DFT results

We ran r2SCAN on Sr (space group Im-3m) and found that its magnetization M is 0.00 μB per atom.